DFT results

ZrVMo2 (P2/m)
functional: DFT (PBEsol)
wavenumber of the lowest-lying optical phonon at the Brillouin zone centre (negative if imaginary): 143.2 cm⁻¹

CrSe2 (P6_3/mmc)
functional: DFT (LDA)
wavenumber of the lowest-lying optical phonon at the Brillouin zone centre (negative if imaginary): 27.22 cm⁻¹

layered LiNbO2, -0.5% (11-20) biaxial strain
functional: DFT (PBEsol)
wavenumber of the lowest-lying optical phonon at the Brillouin zone centre (negative if imaginary): 72.45 cm⁻¹
average ε∞: 8.553
isotropically averaged refractive index n(λ → ∞): 2.925

NiCoIn (P3m1)
functional: SevenNet-0 (machine-learned potential)
wavenumber of the lowest-lying optical phonon at the Brillouin zone centre (negative if imaginary): 68.55 cm⁻¹

Mg4CdZnO6 (P2/m), at p = 8 GPa
functional: DFT (PBEsol)
wavenumber of the lowest-lying optical phonon at the Brillouin zone centre (negative if imaginary): 125.0 cm⁻¹
average ε∞: 3.841
isotropically averaged refractive index n(λ → ∞): 1.960

Fe3PtNi4 (P4/mmm)
functional: MACE-MPA-0 (machine-learned potential)
wavenumber of the lowest-lying optical phonon at the Brillouin zone centre (negative if imaginary): 103.3 cm⁻¹

AgSbI4 (P3m1)
functional: PBE+D3(BJ)
wavenumber of the lowest-lying optical phonon at the Brillouin zone centre (negative if imaginary): 14.86 cm⁻¹

ordered Sn0.8Ge0.2SSe (P3m1)
functional: PET-OMat-S+D3(BJ) (machine-learned potential)
wavenumber of the lowest-lying optical phonon at the Brillouin zone centre (negative if imaginary): 11.90 cm⁻¹

Fe2PdMn (P3m1)
functional: PET-OMat-S (machine-learned potential)
remark: not the ground state
wavenumber of the lowest-lying optical phonon at the Brillouin zone centre (negative if imaginary): 83.00 cm⁻¹

ZnSe (P4/nmm), +3% (001) biaxial strain
functional: r2SCAN+D3(BJ)
wavenumber of the lowest-lying optical phonon at the Brillouin zone centre (negative if imaginary): 81.78 cm⁻¹

ReSSe, sheet
functional: MACE-MPA-0 (machine-learned potential)
wavenumber of the lowest-lying optical phonon at the Brillouin zone centre (negative if imaginary): 99.40 cm⁻¹

PtPd2NiSi4 (Pm)
functional: PET-OMat-S (machine-learned potential)
wavenumber of the lowest-lying optical phonon at the Brillouin zone centre (negative if imaginary): 74.06 cm⁻¹